When Se in place of Ge at the interface of TiGe2(010) on Ge(001) (1.24×10¹⁴ per cm²) is calculated with DFT-HSE06 (remark: the contact is strongly strained; the reference site may not be converged; an idealized interface; the same calculation in r2SCAN failed its lab check), the interface segregation energy E_seg with respect to bulk Ge is -2.76 eV, the energy of segregation to the interface from within TiGe2 is -0.92 eV and the solute partitioning energy from germanium into TiGe2 is -1.83 eV.
We ran DFT-r2SCAN on O as an interstitial at the interface of WSi2(110) on Si(111) (1.95×10¹⁴ per cm²) (remark: another sort of site lies lower; the contact is strongly strained; an idealized interface; this method failed its lab check) and found that its interface segregation energy E_seg with respect to bulk Si is -0.69 eV, its energy of segregation to the interface from within WSi2 is -5.17 eV and its solute partitioning energy from silicon into WSi2 is 4.48 eV.
We ran DFT-HSE06 on Se-doped NiSi(100)/Si(111) interface (Se on Si site) (1.3×10¹⁴ atoms/cm²) (remark: the contact is strongly strained; an idealized interface; the same calculation in r2SCAN failed its lab check) and found that its interface segregation energy E_seg with respect to bulk Si is -1.68 eV, its energy of segregation to the interface from within NiSi is -1.20 eV and its solute partitioning energy from silicon into NiSi is -0.48 eV.
We ran DFT-HSE06 on Be in place of Ga or In at the interface of In0.25Ga0.75As on GaAs(001) (1.56×10¹⁴ per cm²) and found that its energy of segregation to the interface from within GaAs is -0.09 eV, its energy of segregation to the interface from within In0.25Ga0.75As is 0.00 eV and its energy of partitioning from GaAs into In0.25Ga0.75As is -0.09 eV.
When Zn substituting for Al, Ga or In at the In0.5Al0.5P/In0.5Ga0.5P(001) interface (0.78×10¹⁴ atoms/cm²) is calculated with DFT-r2SCAN, the energy of segregation to the interface from within In0.5Ga0.5P is 0.04 eV and the energy of segregation to the interface from within In0.5Al0.5P is -0.17 eV.
We ran DFT-HSE06 on C in place of Si at the interface of CoSi2(111) on Si(111), type A (1.95×10¹⁴ per cm²) (remark: another sort of site lies lower; the contact is strongly strained; a lone dopant may differ; an idealized interface; the same calculation in r2SCAN failed its lab check) and found that its interface segregation energy E_seg with respect to bulk Si is -0.05 eV, its energy of segregation to the interface from within CoSi2 is -1.71 eV and its solute partitioning energy from silicon into CoSi2 is 1.66 eV.
When Al-doped NiGe(101)/Ge(111) interface (Al on Ge site) (1.79×10¹⁴ atoms/cm²) is calculated with DFT-HSE06 (remark: an idealized interface; the same calculation in r2SCAN failed its lab check), the interface segregation energy E_seg with respect to bulk Ge is -1.22 eV, the energy of segregation to the interface from within NiGe is -0.26 eV and the solute partitioning energy from germanium into NiGe is -0.96 eV.
We ran DFT-HSE06 on the GeO2/Ge(111) heterojunction with Al replacing an interfacial Ge atom (1.79×10¹⁴ atoms/cm²) (remark: a nearly equal site gives another shift; an idealized interface; this method failed its lab check) and found that its interface segregation energy E_seg with respect to bulk Ge is -2.85 eV.